Formula	Case	Functional	Remark	Result
otherwise H-covered Si(001)-(2×1) with SB steps (nonrebonded)	reaction SiH2Cl2(g) → SiHCl2* + H* (dissociative adsorption) at two neighbouring atoms of a step's edge (bare Si and bare Si), 4.73 nm² cell	transition-state theory on r2SCAN+rVV10	this method missed its lab check on barriers; a spin crossing wasn't calculated	log10 of the rate coefficient in s⁻¹ for crossing the barrier out of the adsorbed state at 800 °C 10.7; log10 of the rate coefficient in s⁻¹ for crossing the barrier out of the adsorbed state at 1000 °C 10.9
2×1-reconstructed Si(001), otherwise Cl-terminated	reaction H* + H* → H2(g) (recombinative desorption) at the two atoms of one dimer (Ge-H and Ge-H), 2.36 nm² cell	transition-state theory on HSE06-D3(BJ)//r2SCAN+rVV10	r2SCAN+rVV10 missed its lab check on barriers	decadic logarithm of the kinetic constant for passing over the barrier, k in s⁻¹, at 400 °C -2.9; decadic logarithm of the kinetic constant for passing over the barrier, k in s⁻¹, at 600 °C 0.9; decadic logarithm of the kinetic constant for passing over the barrier, k in s⁻¹, at 800 °C 3.3; decadic logarithm of the kinetic constant for passing over the barrier, k in s⁻¹, at 1000 °C 4.9
OH-terminated amorphous SiO2 (4.1 OH nm⁻²)	etch step (*O)3SiF + HF(g) + iPrOH(g) → (*O)2SiF2 + *OH + CH3(CH(CH3)(OH))(g) (HF breaking the Si-O back bond, with iPrOH as the proton's relay), at the Si that starts bonded to F at 1.58, O at 1.60, O at 1.61 and O at 1.63 Å, whose 1.61 Å bond breaks, 1.45 nm² cell	transition-state theory on rev-vdW-DF2//r2SCAN+rVV10	r2SCAN+rVV10 missed its lab check on barriers; one patch of a glass that a learned potential made; one site of one small amorphous model; the reference surface relaxed to a lower form; the surface is metastable, as it has a lower form	common logarithm of the rate coefficient in s⁻¹ for crossing the barrier from the adsorbed state at 25 °C -2.8; common logarithm of the rate coefficient in s⁻¹ for crossing the barrier from the adsorbed state at 250 °C 3.6; common logarithm of the rate coefficient in s⁻¹ for crossing the barrier from the adsorbed state at 600 °C 6.9